Calculated properties

crystal  space group  case  theory  remark  result  experimental value
Ga2 Y1 Zn1  P4/mmm, tetragonal  neutral Zn-on-Y antisite defect (Zn_Y), 32-atom supercell, referenced to the pure elements  LDA  doubtful: it includes the strain energy of another functional's geometry  defect formation energy 3.57 eV  -
YAl  Pm-3m  (110) surface, 12.6 Å film  r2SCAN+rVV10  -  computed band gap 0.00 eV  -
Ag1 Bi1 F4  P4/mmm, tetragonal  -  HSE06  -  computed band gap 3.94 eV  -
Ag2 Cu1 Zn3  Cmmm, orthorhombic  (010)-oriented surface, 12.6 Å thick layer  PBEsol  -  computed band gap 0.00 eV  -
Al2 Au2 Zn1  Pmmn, orthorhombic  (010)-oriented surface, 6.5 Å thick layer  r2SCAN  -  surface energy 1.10 J/m2  -
Mo1 Pt4  I4/m, tetragonal  (100)-oriented surface, 15.5 Å thick layer  MEAM (force field)  -  surface energy 2.63 J/m2  -
Fr2ZnCdAs2  Amm2  -  r2SCAN  -  volume 34.3 Å³/atom  -
LaRhNiSi2  I-4m2  -  r2SCAN  -  energy of formation -0.91 eV/atom  -
O6 Ta2 Ti1  C2/m, monoclinic  -  mBEEF  -  density of states within about 0.4 eV of the Fermi level 0.328 states/eV per atom; spin polarisation near the Fermi level 56.14 %; largest spin moment on one atom 1.126 μB  -
NiCuAl3  P3m1  -  HSE06  -  density of states within about 0.4 eV of the Fermi level 0.158 states/eV per atom  -
Y3AuZn2  P-3m1  (11-20) surface, 10.0 Å film  r2SCAN  -  work function 3.52 eV  -
Al3 In2 P5  Cm, monoclinic  -  r2SCAN  -  lattice constant a 6.906 Å; lattice constant b 3.987 Å; lattice constant c 16.49 Å  -
As2 O3  C2, monoclinic  -  HSE06+D3  -  lattice constant a 8.555 Å; lattice constant b 4.556 Å; lattice constant c 5.298 Å; density 3.677 g/cm³; mean distance to the nearest neighbour 1.773 Å; β of the conventional cell 120.0 °  As2 O3 (phase not stated): density 3.86 g/cm³ (printed as specific gravity)
Cs2AlH5  P4/mmm  -  LDA  -  elastic constant C44 27.26 GPa; Poisson's ratio (Hill average) 0.192; longitudinal speed of sound in a polycrystal 3.779 km/s; transverse speed of sound in a polycrystal 2.333 km/s; elastic Debye temperature 293.8 K  -
Sn1 Ti8  I4/mmm, tetragonal  neutral Sn-on-Ti antisite defect (Sn_Ti) (next to 1 Sn and 11 Ti), in the titanium-rich limit, using a cell of 27 atoms  PET-MAD-S 1.6 (machine-learned potential)  -  defect formation energy 0.29 eV  -
Ga7P6As  Cm  Sb substituting for P (site 1 of 6), 1 in 12  DD-r2SCANH  -  computed widest gap near the Fermi level 2.033 eV; computed gap between filled and empty levels 2.033 eV  -